First-principles data

DFT (PBEsol) predicts that the (110) surface plane of Co₂NiPd (Pmmm) (slab thickness = 8.3 Å) has a surface formation energy of 2.04 J m-2.